DFT results

| Crystal | System | Functional | ¹⁷O nuclear quadrupole coupling e²Qq/h [MHz] | Site spin magnetisation (Voronoi-cell integration) [electrons] |
|---|---|---|---|---|
| m-hafnium oxide | S substitutional on O paired with a S substitutional on O, charge -1, spin 1/2, on the O site with 3 Hf at a mean 2.08 Å and the O site with 3 Hf at a mean 2.08 Å, about C1 symmetry, nucleus: O with 4 Hf at 2.11 to 2.26 Å, 2.11 Å from the atom with the most spin | r2SCAN on HSE06 geometries | 0.49 | 0.079 |
| sapphire (alumina) | Mn substitutional on Al, charge 0, spin 2, about C1 symmetry, nucleus: O with 3 Al at 1.83 to 1.95 Å and 1 Mn at 1.97 Å, 1.97 Å from the atom with the most spin | r2SCAN on HSE06 geometries | 2.12 | 0.081 |